formula & symmetry & case & theory & remark & result \\
\hline
LiInW2O8 & C2/c, monoclinic & copper replacing lithium, 1/4 substitution & vdW-DF2 & doubtful: it includes the strain energy of another functional's geometry & substitution energy E_sub 3.50 eV \\
vacancy-ordered layered perovskite Cs3Bi2Br9 & - & chlorine replacing bromine (next to 1 Bi), 1/18 substitution & vdW-DF & - & substitution energy E_sub -0.31 eV \\
TiPd5Si & P4/mmm & - & MS2 & - & DOS within ~0.4 eV of E_F 0.509 states/eV per atom \\
MnSnNi6 & Fm-3m & - & PBEsol & - & DOS within ~0.4 eV of E_F 1.012 states/eV per atom; spin polarization near the Fermi level 4.46 %; Voigt–Reuss–Hill shear modulus 85.54 GPa; Young's modulus (Voigt–Reuss–Hill average) 223.3 GPa; max. Γ phonon freq. (computed cell) 309.2 cm^-1; largest atomic spin magnetic moment 3.253 Bohr magnetons \\
Ba2MgGa7 & P-4m2, tetragonal & tin replacing magnesium, 1/4 substitution & SCAN+rVV10 & - & DOS within ~0.4 eV of E_F 0.283 states/eV per atom \\
Fe5Co3Pd2 & C2/m, monoclinic & - & r2SCAN & - & average distance d_avg from Pd to the 12 nearest atoms 2.651 Å \\
MgCd3Zn2O6 & Pm & Cu substituting for Zn (site 1 of 2), 1 in 4 & r2SCAN & - & total spin moment m_s of the cell 1 Bohr magnetons; largest atomic spin magnetic moment 0.646 Bohr magnetons \\
VH4O2ICl & Cm, monoclinic & - & AM05 & not the ground state & heat of formation -1.00 eV/atom \\
Cr2PtRh5 & P4/mmm, tetragonal & widely separated impurity pair & CHGNet 0.3.0 (machine-learned potential) & - & E_int of the pair (< 0 for attraction) 0.015 eV \\
Al7P5As2 & R3m, rhombohedral & neutral aluminum self-interstitial, periodic cell with 56 atoms & vdW-DF-cx & doubtful: the moment doesn't fit the electron count, so bands are partly filled on this k-mesh & total spin moment m_s of the cell 0.584 Bohr magnetons; largest atomic spin magnetic moment 0.014 Bohr magnetons \\
InSb-IV & Cmcm, orthorhombic & tellurium replacing indium (site 2 of 2), 1/12 substitution & HSE06 & doubtful: it includes the strain energy of another functional's geometry & substitution energy E_sub 0.50 eV \\
MnFeSi2 & P4/mmm, tetragonal & cobalt replacing iron, 1/8 substitution & HSE12s & - & DOS within ~0.4 eV of E_F 0.330 states/eV per atom \\
TiRu3P2 & Pmc2_1, orthorhombic & neutral ruthenium-site vacancy (site 2 of 3), periodic cell with 24 atoms & MS2 & - & DOS within ~0.4 eV of E_F 0.546 states/eV per atom \\
Nb5SiAs2 & C2/c, monoclinic & - & PBEsol & doubtful: it relaxed to a cell whose proportions differ from the given one's by over 8% & DOS within ~0.4 eV of E_F 0.548 states/eV per atom \\
TiSe & - & slab model of the (11-20) surface, around 8 Å in thickness & MS1 & - & DOS within ~0.2 eV of E_F 0.598 states/eV per atom \\
MgCd2Zn3Te6 & Pmm2, orthorhombic & neutral zinc-site vacancy (site 2 of 3), periodic cell with 24 atoms & AM05 & doubtful & total spin moment m_s of the cell 0.230 Bohr magnetons; largest atomic spin magnetic moment 0.090 Bohr magnetons \\
CrP4 & - & slab model of the (001) surface, around 11 Å in thickness & HSE06 & doubtful & DOS within ~0.2 eV of E_F 0.081 states/eV per atom; spin polarization near the Fermi level -25.92 %; largest atomic spin magnetic moment 2.629 Bohr magnetons \\
BiGaO3 & P2_1/c, monoclinic & (001) face, 7.5 Å thick layer & r2SCAN & - & ionization potential (IP) 6.06 eV \\
PdPtAs4 & P2_1/c, monoclinic & (001) face, 6.0 Å thick layer & optB88-vdW & - & CBM depth below vacuum 4.96 eV \\
Pt2Zn3Ge2 & P63/mmc & - & HSE06 & - & DOS within ~0.4 eV of E_F 0.237 states/eV per atom \\
KNaRu2O6 & C2/c, monoclinic & strontium replacing potassium, 1/4 substitution & r2SCAN & not the ground state; doubtful: two programs disagree under PBEsol & total spin moment m_s of the cell 7 Bohr magnetons \\
Zr2WCrMo2 & C2/m & - & PET-OMat-S (machine-learned potential) & - & bulk modulus K 187 GPa \\
Y2PtTe & R-3m & (10-10) surface, 10.6 Å film & HISS & - & calculated VBM–CBM gap 0.00 eV \\
Sc2Ge2Te5 & Cm, monoclinic & - & optPBE-vdW & doubtful & CBM effective mass 0.85 m_e \\